Simulation summary

| Compound | Space group | System | Theory | Remark | Density of electronic states g(E) within roughly 0.4 eV on either side of the Fermi level [states/eV per atom] |
|---|---|---|---|---|---|
| NbWTe4 | - | sheet | DFT (r2SCAN) | doubtful | 0.487 |
| CaF2-type NiSi2 | - | neutral Ni vacancy defect, 24-atom cell | DFT (LDA) | - | 0.302 |
| In2NAs | #156 | Cd at the In position (site 3 of 6), 16.7% Cd | DFT-PBEsol | - | 0.226 |
| Mg2Sn2As3 | #160 | neutral Mg vacancy defect (3-fold site), 28-atom cell | DFT-PBE | - | 0.366 |